DFT results

Crystal & Space group & Case & Functional & Remark & Result \\
\hline
sapphire (Al2O3) & - & nearest-neighbor C_Al–La_Al pair & HSE06 & C_Al–La_Al(-5) can rearrange into a lower defect; C_Al–La_Al(-5) has rearranged away from the named sites; the host may rearrange around C_Al–La_Al(-5); C_Al–La_Al(-5) may not be converged & total magnetisation (charge state -5) 0 μB \\
LaGeS3 & P21/c & (010) surface, ending in half a plane of S over half a plane of S, La, Ge, S, S, Ge, La and 2 S, from the bulk band edges & HSE06 & - & CBM depth below vacuum 3.63 eV \\
(001) C20H12FeN8Pd surface & P-1 & terminated by C2N2 over FePd and, on the other side, terminated by 2 H over N & r²SCAN+rVV10 & - & average surface energy of the two slab faces 0.36 J/m^2; isotropic part of the mean tensile surface stress 0.1 N/m \\
(121) Cu4Si surface & I4/m & terminated by Cu4Si over Cu4Si & r²SCAN & - & isotropic part of the surface stress tensor (positive for tension) 3.0 N/m \\
(001) Sr2Ca(BO3)2 surface & C2/m & terminated by Sr over 2 O, from the bulk band edges & HSE06 & - & CBM depth below vacuum -0.09 eV \\
(111) ZrCoIrIn surface & F-43m & terminated by a half-occupied layer of Co over In & r²SCAN & - & workfunction 4.12 eV \\
wurtzite GaN & P6_3mc & point defect Zr_Ga, defect formation energy minimized over growth conditions & r²SCAN with HSE06 band edges & further charges may be stable & formation energy in the +1 charge state with the Fermi level at the valence band maximum -0.87 eV; formation energy in the 0 charge state with the Fermi level at the valence band maximum 2.30 eV \\
bixbyite In2O3 & - & nearest-neighbor Ge_In–Ge_In pair & HSE06 & - & binding energy of the complex for (Ge_In–Ge_In) (q = +2) formed from Ge_In (q = +1) + Ge_In (q = +1) (isolated defects minus complex) -0.50 eV \\
double perovskite Ba2CaTeO6 & - & point defect N_O & r²SCAN with HSE06 band edges & - & ZPL of the conduction-band-to-defect transition (initial charge state 0) 2.87 eV; lattice reorganization energy λ (e⁻ capture, initial q = 0) 1.17 eV; mean phonon energy Eph for capture of an electron by the 0 charge state 52 meV; lower bound on the HR factor for electron capture at charge 0 22.3; classical electron capture barrier for charge state 0 0.62 eV; peak emission energy Eem for electron capture at charge 0 (if radiative) 1.70 eV \\
Sr6ScAl(BO3)6 & R-3 & point defect Mg_Sc, defect formation energy minimized over growth conditions & r²SCAN with HSE06 band edges & further charges may be stable & midgap formation energy -1.20 eV \\
post-titanite CaGe2O5 & - & point defect H_i & r²SCAN with HSE06 band edges & - & transition level ε(+/-) measured from the VBM 4.01 eV; transition level ε(+/-) measured down from the CBM 0.87 eV \\
chalcopyrite AgAlSe2 & I-42d & neutral Se vacancy, Se-rich & r²SCAN & - & formation energy without structural relaxation 4.35 eV; change in total magnetic moment 0.0 μB \\
4H-SiC & - & point defect V_Si & r²SCAN & v_Si(+1) can rearrange into a lower defect; v_Si can rearrange into a lower defect; at or just beyond a band edge in HSE06 & transition level ε(+/0) measured from the VBM -0.17 eV \\
(100) Sn5TeSe4 surface & I4 & terminated by Se over Sn, from the bulk band edges & HSE06 & - & ionization potential 4.42 eV \\
SrSn$_{2}$Cl$_{6}$·5H$_{2}$O & No. 15 & Er substitutional on Sn, equilibrated with the crystal's decomposition phases & r²SCAN+rVV10 with HSE06 band edges & - & midgap formation energy 1.93 eV \\
CdZn4Se5 & I-4m2 & (1110) surface, ending in CdZn4Se5 over CdZn4Se5, from the bulk band edges & r²SCAN & - & ionization potential 5.86 eV \\
La3BeAlS7 & P6_3 & point defect Be_Al & r²SCAN with HSE06 band edges & - & number of unpaired electrons per defect of charge +1 0.00; number of unpaired electrons per defect of charge 0 1; number of unpaired electrons per defect of charge -1 0.00 \\
(011) Gd3MoO7 surface & P2_12_12_1 & terminated by a half-occupied layer of O over O, O, 2 O, 2 O, 3 Gd, 2 Mo, 3 Gd, 2 O, 2 O, O, O, 2 O and 2 O, from the bulk band edges & HSE06 & - & ionization potential 5.12 eV \\
Mo2Sb2O11 & R-3m & - & HSE06 & - & computed monolayer bandgap Eg 3.84 eV \\
Ag2Ga2Se3S & C2 & S vacancy & r²SCAN with HSE06 band edges & - & emission bandwidth at 300 K for hole capture by a center of charge -1 0.26 eV \\
monoclinic ZrO2 & - & nearest-neighbor Ca_Zr–Hf_Zr pair & PBE0 & - & binding energy of the complex for (Ca_Zr–Hf_Zr) (q = -2) formed from Ca_Zr (q = -2) + Hf_Zr (q = 0) (isolated defects minus complex) 0.02 eV \\
MgBi0.714Ta1.286O6 & P4_2/mnm & randomly mixed alloy & r²SCAN & - & mean atomic volume 11.9 Å³/atom \\
(100) MnCo4Ga5 surface & P4/mmm & terminated by 5 Ga over MnCo4 & r²SCAN & - & workfunction 3.99 eV \\
SrMo0.75W0.25O4 & I4_1/a & randomly mixed alloy & r²SCAN & - & mean nearest-neighbour W–O distance 1.79 Å; mean nearest-neighbour Mo–O distance 1.77 Å \\